Calculated properties

Al₃Ti (I4/mmm), V_Al–P complex, most stable Al vacancy site, P with 4 Ti and 8 Al neighbors by r2SCAN+rVV10 on rescaled r2SCAN geometries (remark: not checked against measurements) → binding energy of interstitial P to the vacancy (positive if they attract, without zero-point energy) 4.55 eV, binding energy of interstitial P to the vacancy (positive if they attract, with zero-point energy from r2SCAN) 4.56 eV
amorphous phase of In-Ga-Zn-O with 1:4:1 cation stoichiometry, O atom (bonded to 1 In and 2 Ga; 3.76 Å from the defect) at an O vacancy holding one H (charge +1; as H on metal; the missing O was bonded to 1 In and 2 Ga; nearest metals Ga at 2.1 Å, In at 2.5 Å, Ga at 2.6 Å, Ga at 3.2 Å and Ga at 3.4 Å) by LAK on r2SCAN geometries (remark: such values missed their lab check; a learned potential made the glass) → quadrupole coupling C_Q of ¹⁷O 4.87 MHz
gas-phase ligand exchange Rh(acac)(cod) + AlI3 → Rh(cod)I + Al(acac)I2, acac: acetylacetonate, cod: 1,5-cyclooctadiene by PW6B95-D3(BJ)//ωB97X-D3(BJ) (remark: not checked against measurements; a far lower saddle may exist) → transition-state enthalpy at 298 K (relative to the separated reactants, singlet path, step 2 of 2) -152.6 kJ/mol
amorphous phase of In-Ga-Zn-O with 2:1:1 cation stoichiometry, O atom (bonded to 1 In, 1 Ga and 2 Zn; 3.82 Å from the defect) at an O vacancy holding one H (charge -1; as H on metal; the missing O was bonded to 1 In, 1 Ga and 1 Zn; nearest metals Zn at 1.5 Å, Ga at 1.8 Å, In at 2.0 Å, Ga at 2.7 Å and Zn at 3.5 Å) by LAK on r2SCAN geometries (remark: such values missed their lab check; a learned potential made the glass; the structure isn't a minimum in HSE06; it may ionize in a larger cell; metals trap two of the electrons, and in HSE06 such forms are almost never as stable as charge +1) → quadrupole coupling C_Q of ¹⁷O 3.84 MHz
wet-etch step in which aqueous HF₂⁻ breaks the Si-O bond of the SiO₂ cluster model Si(OH)₂F-OSiH₃, 1 M etchant, 2 more waters treated explicitly, associative channel by LC-ωPBE-D3(BJ)/SMD//B3LYP-D4 (remark: this method missed its lab check; no saddle was found, so a constrained structure stands in for it) → Gibbs energy of the third transition state relative to the separated reactants (Si-O breaks, 25 °C) 37.4 kJ/mol
α-Al2O3 (R-3c), interstitial Mo, net spin 1 μB at charge -1 and 0 μB at charge -2 by r2SCAN (remark: one charge is never the lowest (negative U); such barriers missed their lab check, and real ones can be far lower) → classical capture barrier from the configuration-coordinate curves (electron capture at charge -1) 0.00 eV, Marcus capture barrier (electron capture at charge -1) 0.00 eV
amorphous In-Ga-Zn oxide (In:Ga:Zn = 1:1:4), Zn atom (bonded to 4 O; to 5 O without the defect; 2.33 Å from the defect) at interstitial H (charge +1; as a hydroxyl; nearest metals Zn at 2.3 Å, Ga at 2.4 Å, Zn at 2.5 Å, Ga at 2.6 Å and Zn at 3.1 Å) by r2SCAN (remark: not checked against measurements; a learned potential made the glass; includes a lasting rearrangement of the glass; without the cell's charged background, about 0.2 eV higher per unit of positive charge; with the core hole its sign may differ) → initial-state Zn 1s binding-energy shift (relative to its element's mean in the defect-free film) 0.11 eV, initial-state Zn 1s binding-energy shift (relative to the same atom without the defect) 0.20 eV
zinc-blende ZnS (F4̄3m), Cu_{Zn} by DD-RSH-CAM → distance from the Cu atom to its nearest neighbour, S (charge 0) 2.30 Å, displacement of the Cu atom from the lattice site (charge 0) 0.02 Å, distance from the Cu atom to its nearest neighbour, S (charge -1) 2.32 Å, displacement of the Cu atom from the lattice site (charge -1) 0.01 Å
MoP (P6̄m2), cleavage along the (101̄1) plane, isostructural with WC, split between atomic planes initially 1.75 Å apart, exposing Mo on one face and P on the opposite face by r2SCAN (remark: not checked against measurements; r2SCAN probably overstates the clean faces' magnetism) → relaxed work of separation (both faces together, in the 1×1 cell) 4.14 J/m², rigid work of separation (both faces together, unrelaxed) 4.69 J/m², peak traction (in rigid separation) 36.9 GPa, opening at the peak traction 0.5 Å, rigid work of separation per broken bond 1.34 eV
AlN, V_{Al}–Zr_{Al} pair, charge -1, spin 1/2, about C1 symmetry, nucleus: Zr with 5 N at 1.93 to 2.52 Å, part of the defect, 4.27 Å from the atom with the most spin by HSE06 (remark: the isotropic part lacks core polarization) → axial ⁹¹Zr hyperfine coupling b (A∥ = a + 2b) -0.14 MHz
bare 4H-SiC(11-20), surface Si atom (bonded to 3 C, and to O of the adsorbate; 0.1 Å below the adsorbate-free surface's top heavy atom) beside intact adsorbed MeOH, coverage 0.93 per nm² by HSE06 ΔSCF on r2SCAN+rVV10 geometries (remark: at best metastable, as a reacted form is lower) → core-level Si 2p3/2 binding energy (from the vacuum level of the adsorbate-free surface, calibrated to one measured line) 105.78 eV, core-level Si 2p3/2 binding-energy shift (relative to the substrate's own line) 0.22 eV
one gallium atom incorporated on the nickel sublattice of NiSi at 5.0 Å below the Ni/Si-terminated (010) face, indices refer to a cell with b < a < c by BEEF-vdW on rescaled rev-vdW-DF2 geometries (remark: the same calculation in rev-vdW-DF2 missed its lab check on pure metals) → substitution energy (Ga taken from gaseous GaH3 minus 3/2 H2, Ni returned to ferromagnetic solid Ni) 1.05 eV
amorphous phase of In-Ga-Zn-O with 1:3:2 cation stoichiometry, Zn atom (bonded to 4 O; 3.55 Å from the defect) at an O vacancy holding one H (charge +1; as H on metal; the missing O was bonded to 3 Ga; nearest metals Ga at 1.8 Å, Ga at 1.8 Å, Ga at 3.3 Å, Ga at 3.4 Å and Ga at 3.4 Å) by HSE06 on r2SCAN geometries (remark: such values missed their lab check; a learned potential made the glass) → quadrupole coupling C_Q of ⁶⁷Zn 13.4 MHz
vitreous Zr₂Al₂O₇, reaction Zr-O + H2 → Zr-H + H-O of one molecule with one Zr-O bond, at a single 2.12 Å bond chosen for a low-lying transition state, where the attacked Zr has 6 O neighbours and the leaving O has 2 Al and 1 Zr neighbours at 108° and 130° to that bond, in the product by r2SCAN+rVV10 (remark: a learned potential made the glass; other bonds change too; the attacked bond doesn't fully break) → distance from the attacked Zr to the leaving O 2.28 Å, distance from the attacked Zr to the molecule's attacking H 2.27 Å, distance from the molecule's attacking H to the transferred H 1.56 Å, distance from the leaving O to the transferred H 1.00 Å
a-GaZnO (Ga:Zn = 1:1), Ga atom (bonded to 4 O at 1.77 to 1.90 Å), sample 4, generated by quenching, no defect introduced by LAK on r2SCAN geometries (remark: such values missed their lab check; a learned potential made the glass) → quadrupole coupling C_Q of ⁷¹Ga -26.2 MHz
vacant As site near the interface of Al₂O₃ with As-terminated GaAs(001), 6.5 Å into the GaAs from interface 1, the upper As-terminated (001) face of GaAs against Al2O3, at a site bonded to 4 Ga by r2SCAN (remark: one site in one model; the same calculation in HSE06 missed its lab check) → effective correlation energy U (charge +2) -0.37 eV, effective correlation energy U (charge +1) 1.02 eV
Hf-site Zn near the a-HfO₂/a-InGaZn₄O₇ interface, 1.0 Å from interface 2 into the amorphous HfO₂ layer, 7 O neighbours, Fermi level at the valence-band maximum of amorphous InGaZn₄O₇, elemental references hcp Zn and hcp Hf by HSE06 (remark: one site in one model; includes a wider rearrangement of the stack; not converged with the cell's size; a hybrid's energy for a metal is a doubtful reference; not checked against measurements) → formation energy (charge +2) 6.23 eV
cubic Y₂O₃, oxygen-vacancy-assisted migration of oxygen-site chlorine, path: the lowest for long-range travel, charge +1 by HSE06 (remark: a change of spin could lower the barrier; a rival form or path lies close; not checked against measurements) → lowest principal value of the saddle's elastic dipole less the ground state's orientation average (positive if it expands the crystal) -7.1 eV, middle principal value of the saddle's elastic dipole less the ground state's orientation average (positive if it expands the crystal) 0.6 eV, highest principal value of the saddle's elastic dipole less the ground state's orientation average (positive if it expands the crystal) 12.1 eV
amorphous SiO₂ slab bearing 4.1 OH per square nanometer of surface, band of the Hf-N stretch of N bonded to two C and Hf (mixed with the rock of CH3 bonded to N; symmetric N-C stretch of CH3 bonded to N; one mode per cell) at the reacting site before the step O-H* + (O)2Hf(C5H5)(NMe2)* → (O)3Hf(C5H5)* + HNMe2 (earlier: HfCp(NMe2)3 binds at O-H and loses NMe2 as HNMe2, then the grafted group loses NMe2 as HNMe2 to another O-H), 1.5 nm² per periodic cell by rev-vdW-DF2 (remark: such values missed their lab check in r2SCAN+rVV10; one small patch, and a learned potential made the glass) → harmonic wavenumber 535 cm-1
Ru(0001) (clean), band of the twist of CH2 bonded to C and three Ru (one mode per cell) at the reacting site before the step ZnEt* → Zn* + Et* (earlier: ZnEt2 dissociates at its bond to Et), 1.0 nm² per periodic cell by r2SCAN+rVV10 → share of the named motion in the band 76 %
the aqueous oxidation of the Ge-Si bond of GeH3-SiH3 (a cluster model of SiGe) by H2O2 with NH3, 3 further explicit waters, etchant at 1 mol/L, its parts already together, an alternative to the lowest path found, one-step oxidation by r2SCAN-D4/SMD//B3LYP-D4 (remark: this method missed its lab check; ωB97M-V's barriers for Ge and SiGe are far above those from measured etch rates) → Gibbs energy barrier at 25 °C (largest rise from the reactants or any minimum reached first) 53.0 kJ/mol
V_O near the m-HfO₂(001)/a-SiO₂ interface, 2.2 Å into the amorphous SiO2 from interface 1, total charge 0, reaction: among the atoms of Si-Si + HCl, a step that breaks Si-Si and Cl-H and forms Hf-Cl, Hf-O, Si-Cl, Si-O and Si-H by HSE06 (remark: one path at one site in one model; not checked against measurements) → energy of the initial state relative to the neutral site alone and HCl in the gas 0.00 eV, energy of the final state relative to the neutral site alone and HCl in the gas -2.16 eV
amorphous phase of In-Ga-Zn-O with 2:1:3 cation stoichiometry, Zn atom (bonded to 4 O; 3.82 Å from the defect) at an O vacancy (charge +2; the missing O was bonded to 2 In and 1 Zn; nearest metals Zn at 2.1 Å, In at 2.4 Å, In at 2.8 Å, Zn at 3.1 Å and Zn at 3.1 Å) by r2SCAN (remark: not checked against measurements; a learned potential made the glass; includes a lasting rearrangement of the glass; without the cell's charged background, about 0.2 eV higher per unit of positive charge; with the core hole its sign may differ) → initial-state Zn 1s binding-energy shift (relative to its element's mean in the defect-free film) -0.11 eV, initial-state Zn 1s binding-energy shift (relative to the same atom without the defect) -0.16 eV
MgO, V_{Mg}–Ga_{Mg} pair, charge +1, spin 1, about C2v symmetry, nucleus: Ga with 6 O at 1.97 to 2.10 Å, part of the defect, 3.57 Å from the atom with the most spin by PBEsol on HSE06 geometries (remark: the isotropic part lacks core polarization) → isotropic ⁶⁹Ga hyperfine coupling a -5.73 MHz, axial ⁶⁹Ga hyperfine coupling b (A∥ = a + 2b) 0.24 MHz
a-InZnO (In:Zn = 1:2), In atom (bonded to 5 O; 3.28 Å from the defect) at interstitial H (charge +1; as a hydroxyl; nearest metals Zn at 2.4 Å, Zn at 2.5 Å, Zn at 2.6 Å, In at 2.7 Å and Zn at 3.0 Å) by LAK on r2SCAN geometries (remark: such values missed their lab check, which had only other elements; a learned potential made the glass; the sign means little, as η is near 1) → quadrupole coupling C_Q of ¹¹⁵In -162 MHz
amorphous HfO₂/amorphous Al₂O₃ heterostructure, O atom (bonded to 4 Hf at 2.06 to 2.50 Å; 2.6 Å from the defect's centre; 4.3 Å into the amorphous HfO2 from the interface) at an O vacancy (charge 0; 5.1 Å into the amorphous HfO2 from the interface) in a stack by HSE06 ΔSCF (remark: atoms' shifts narrowly missed their lab check; one small model of the interface) → core-level O 1s binding-energy shift (relative to the mean line inside the amorphous HfO2 without the defect) -0.06 eV
vitreous Nb₂O₅, reaction Nb-O + NH3 → Nb-NH2 + H-O of one molecule with one Nb-O bond, one bond chosen as representative, 2.05 Å long, coordination 7 O at the attacked Nb and 2 Nb at the leaving O, angle at that O 110° by transition-state theory on r2SCAN+rVV10 (remark: not checked against measurements; a learned potential made the glass; other bonds change too; may be several orders of magnitude too high; the search is unsure in glasses with a metal; includes the molecule's move from another atom, where it may react more easily; the attacked bond doesn't fully break; no tunnelling or back reaction) → log10 of the rate constant in s⁻¹ (once the molecule is beside the bond, 25 °C) -20.3
8-formula-unit BaZrO₃ perovskite supercell with 1 C substituted for Zr, stress-free, space group Cm, pseudocubic axes a ≤ b ≤ c by LDA (remark: not checked against measurements) → lattice constant a 4.134 Å, lattice constant b 4.146 Å, lattice constant c 4.146 Å, volume per formula unit 71.03 Å³, mean bond angle at the anions that join octahedra 166.4 degrees, largest deviation of a cell angle from 90° 0.7 degrees
GaAs, Au_{Ga}, neutral defect with 2 unpaired electrons by PBEsol (remark: rough, as its electronic state depends on the k-points) → distance from Au to As (the 4 nearest As) 2.49 Å, stretching force constant between Au and As (the 4 nearest As) 5.3 eV/Å²
H interstitial in amorphous In-Al-Zn-O (In:Al:Zn = 3:1:2), 154-atom supercell, sample 3 by HSE06 (relaxed in HSE06) (remark: a learned potential made the glass; not checked against measurements; the RPA puts such levels lower in energy) → transition level below conduction band (+1/-1, between each charge's most stable site, counting only the hydride at -1) -0.98 eV, transition level below conduction band (+1/-1, between each charge's most stable site) -0.70 eV
stepped Au(100) surface with a single Ru adatom at a close-packed step by r2SCAN+rVV10 (remark: the adatom is metastable, as it's lower once it enters or rearranges the surface) → distance to the nearest Au atom (at the step's foot) 2.65 Å, Bader charge (at the step's foot) 0.46 e, magnitude of its Hirshfeld spin moment (at the step's foot) 2.52 μB
thermal ALD of Mo₅Si₃ on Si-terminated Mo₅Si₃(110) using MoO₂Cl₂ and then SiH₃Cl, doses: 10 Pa for 2 s then 100 Pa for 10 s, with 5 s purges by a mean-field microkinetic model on r2SCAN+rVV10//rev-vdW-DF2 (worse than guessing on published processes) (remark: this model missed its lab check; some by-products' volatility is assumed; saturation is unsure, as dense layers rebuild the surface; no growth of Mo5Si3, with solid SiO2 favoured; that may be false, as this functional puts deposition too far uphill) → net Mo growth per cycle (400 °C) 0.00 atoms/nm², net Si growth per cycle (400 °C) 0.00 atoms/nm²